First-principles data

crystal; space group; case; method; remark; theoretical VBM–CBM gap [eV]
Bi2CuAgO4; P-6m2; -; HSE06; -; 1.59
SiS; Cmc2_1; uniaxial strain ε = +2.25% along [100]; LDA; doubtful: the cells may differ in a second way, such as a distortion that only some of them made, so their differences needn't come from the stated change; 0.36
Cs2IrCl4IBr; I4mm; -; revTPSS; -; 0.00
AgAuSnO2; C2/c; -; PBEsol; -; 0.34